DFT results

Nb4GaC3 (P63/mmc), neutral Ga vacancy, Ga-rich
functional: r2SCAN
defect formation energy: 1.91 eV

Cs2VSe3 (Cmcm), neutral V vacancy, V-rich
functional: r2SCAN+rVV10
defect formation energy: 4.14 eV

HgCd2O3 (No. 166), neutral Cd vacancy (V_Cd), Cd-rich
functional: r2SCAN
defect formation energy: 5.30 eV

orthorhombic Ruddlesden–Popper La4Ni3O10 (No. 64), neutral O vacancy (V_O), O-rich
functional: r2SCAN
defect formation energy: 2.60 eV

CaCoC2 (No. 38), neutral C vacancy (V_C), C-rich
functional: r2SCAN
defect formation energy: 1.42 eV

Zn3Se2S (No. 9), neutral Zn vacancy (V_Zn), Zn-rich
functional: r2SCAN
defect formation energy: 3.92 eV

MgBeSe2 (No. 122), neutral Mg vacancy (V_Mg), Mg-rich
functional: r2SCAN+rVV10
defect formation energy: 5.18 eV

Ca3BiMn4O12 (No. 6), neutral O vacancy (V_O), O-rich
functional: r2SCAN
defect formation energy: 2.76 eV

SiSe (No. 36), neutral Se vacancy (V_Se), Se-rich
functional: r2SCAN
defect formation energy: 2.08 eV

Ba2AgCd (No. 38), neutral Ba vacancy (V_Ba), Ba-rich
functional: r2SCAN
defect formation energy: 1.50 eV

Nb2C (No. 164), neutral C vacancy (V_C), C-rich
functional: r2SCAN
defect formation energy: 3.20 eV

Sr2BeN2 (No. 139), neutral N vacancy (V_N), N-rich
functional: r2SCAN
defect formation energy: 3.15 eV

Sr2NiTeO6 (P-1), neutral O vacancy, O-rich
functional: r2SCAN
defect formation energy: 3.41 eV

AgFe(SeO3)2 (No. 33), neutral Fe vacancy (V_Fe), Fe-rich
functional: r2SCAN+U
defect formation energy: 7.04 eV

PrCrThN3 (Imm2), neutral N vacancy, N-rich
functional: r2SCAN+rVV10
defect formation energy: 2.88 eV

La2Au (No. 62), neutral La vacancy (V_La), La-rich
functional: r2SCAN
defect formation energy: 1.42 eV

Hf2SnC MAX phase (No. 194), neutral C vacancy (V_C), C-rich
functional: r2SCAN
defect formation energy: 3.55 eV

Ba2TaN3 (No. 15), neutral N vacancy (V_N), N-rich
functional: r2SCAN
defect formation energy: 3.74 eV

ordered V2Ga0.5Al0.5N (No. 187), neutral N vacancy (Vac_N), N-rich
functional: r2SCAN
defect formation energy: 2.89 eV

Ag2PbO2 (C2/c), neutral O vacancy, O-rich
functional: HSE06
defect formation energy: 2.27 eV

Rb2GeSe3 (No. 12), neutral Se vacancy (V_Se), Se-rich
functional: r2SCAN+rVV10
defect formation energy: 1.47 eV

wolframite-type MgMoO4 (P2/c), neutral O vacancy, O-rich
functional: r2SCAN+U
defect formation energy: 4.26 eV

Zn2Sc2O5 (No. 160), neutral O vacancy (V_O), O-rich
functional: r2SCAN
defect formation energy: 4.71 eV

Y2Ir3Al (R-3m), neutral Y vacancy, Y-rich
functional: r2SCAN
defect formation energy: 2.80 eV